HSE06 run on B20 ruthenium monosilicide, Arᵢ finished: nearest-neighbour distance d_NN of Ar (neighbour: Ru), charge +2 = 2.15 Å, nearest-neighbour distance d_NN of Ar (neighbour: Ru), charge +1 = 2.16 Å, nearest-neighbour distance d_NN of Ar (neighbour: Ru), charge 0 = 2.16 Å